Li2BeSi (R-3m), pair: Be Si
functional: a learned potential, in random cells that it relaxed and DFT didn't
ordering energy by a learned potential: 126 meV per atom

Zr3Nb6Ge2C7 (R-3m), pair: Nb Zr
functional: a learned potential, in random cells that it relaxed and DFT didn't
ordering energy by a learned potential: 10 meV per atom

Li2PdZnGa2 (P-3m1), pair: Ga Zn
functional: a learned potential, in random cells that it relaxed and DFT didn't
ordering energy by a learned potential: 11 meV per atom